First-principles data

| crystal | symmetry | method | volume [Å³/atom] |
|---|---|---|---|
| AgRu2Nb | Fm-3m | DFT-PBEsol | 15 |